Crystal  Symmetry  System  Theory  Remark  Result
FrNiBr3  P63/mmc  neutral Fr vacancy, 30-atom cell, from the pure elements  r²SCAN  -  formation energy 4.85 eV
Ga3BN2P2 (11-20) surface  P3m1  d_slab = 8.3 Å  HSE06  doubtful: it includes the strain energy of another functional's geometry  surface energy 0.39 J/m2
Cs2ScCoBr6  P-3m1  -  PBEsol  -  volume 30.2 Å³/atom
Sc2ZrO  P6_3/mmc  -  SevenNet-l3i5 (machine-learned potential)  doubtful: it relaxed to a cell whose proportions differ from the given one's by over 8%  volume 16.0 Å³/atom